Simulation summary

crystal, symmetry, theory, hyperbolic window width [eV], average interband ε₂ between 800 and 2500 nm
Ca4Rh2Zn3, C2/m, r2SCAN, 0.00, 33
SrScGa2, No. 123, r2SCAN, 0.00, 19
Mg2Ni5GeB2, P4/mbm, r2SCAN, 0.00, 35
La3AuZn3, No. 44, r2SCAN, 0.00, 49
PdPtSn, No. 194, r2SCAN, 0.00, 11
ErPd2Si2, No. 139, r2SCAN, 0.00, 27
La5MgIn6, No. 71, r2SCAN, 0.00, 41
HgOsO4, No. 15, r2SCAN+rVV10, 1.31, 11
Mg5HfPd6, No. 71, r2SCAN, 0.00, 42
Sr2Ir4AlSi3, No. 115, r2SCAN, 0.00, 35
NiIr, No. 123, r2SCAN, 0.00, 104
La2RhAu3Ge4, No. 115, r2SCAN, 0.00, 30
Pd5Bi2Sb2, C2/m, r2SCAN, 0.00, 47
Mg2Zr3Au3, No. 193, r2SCAN, 0.00, 41
CaMgAg2Ga2, P-3m1, r2SCAN, 0.00, 29
TaVW4, No. 123, r2SCAN, 0.00, 39
TaNbRhCu, Pmmm, r2SCAN, 0.00, 49
Pd4SnSb3, Imm2, r2SCAN, 0.00, 39
Sc2Co3Zn, P63/mmc, r2SCAN, 0.00, 38
Ca2IrZn, No. 38, r2SCAN, 0.00, 23
V2Rh9Cu, No. 123, r2SCAN, 0.00, 88
La3Y2Rh2, No. 12, r2SCAN, 0.00, 41
Sr2Rh2Zn15, No. 166, r2SCAN, 0.00, 63
Ca3Cu6Ga5, No. 71, r2SCAN, 0.00, 49